crystal	space group	system	expt.	method	remark	result
IrCuAl4(100) surface	I422, #97	9.0 Å film	-	r2SCAN	-	density of states within about 0.2 eV of the Fermi level 0.395 states/eV per atom
Au2AgSn	P-6m2, #187	-	-	LDA	without LO-TO splitting	highest zone-center phonon frequency 159 cm⁻¹
HfTiSe4	C2/m	sheet, 2 layers	-	PBE+D3(BJ)	-	work function 5.3 eV
Mg2VBr6	P-31m, #162	-	-	r2SCAN	-	calculated widest gap near the Fermi level 2.103 eV; calculated gap between filled and empty levels 2.103 eV
ordered Ge0.1Si0.9	R3m, #160	Ga on the Ge site, 1 in 4	-	AM05	-	calculated gap between filled and empty levels 0.000 eV
NiCu2Al4	R3m	(11-20) surface, 6.9 Å film	-	PBE	-	work function 4.2 eV
D019 Ni3Sn(0001) surface	-	10.5 Å film	-	PBE	-	work function 4.7 eV
NaCl-type barium sulfide(110) surface	-	4.4 Å film	BaS (cubic, Fm-3m): ionisation energy 4.9 eV (298 K, photoelectric threshold)	PBE0@PBE	-	ionization potential 5.0 eV
zincblende aluminum phosphide	-	-	-	r2SCAN	-	volume 20 Å³ per atom
TaVO5	Pmn21	(100) surface, 7.5 Å film	-	PBEsol	doubtful: it includes the strain energy of another functional's geometry	surface energy 0.5 J/m²
TaNb2C3(001) surface	I4/mmm, #139	6.7 Å film	-	SCAN	-	density of states within about 0.2 eV of the Fermi level 0.348 states/eV per atom
Li3Cl2Br	P3m1, #156	S on the Br site (site 2 of 2), 1 in 8	-	LDA	doubtful: it includes the strain energy of another functional's geometry	substitution energy 3.1 eV